DFT results

When a silicon dangling bond back-bonded to three silicon atoms near the interface of HfO2 with Si(001) (0.6 Å into the Si from interface 1, the upper (001) face of Si against HfO2, total charge 0, reaction: Si-H + HF → Si-F + H2) is calculated with r2SCAN+rVV10 (remark: one path at one site in one model; not checked against measurements), the reactant-state energy measured from the neutral passivated site and a gas-phase HF molecule at infinite separation is -0.16 eV, the ETS − [E(neutral passivated site) + E(HF, gas)] is 1.02 eV, the relative energy of the final state (zero = neutral passivated site alone + HF gas) is -0.56 eV and the reaction energy from isolated reactants to isolated products is -0.88 eV.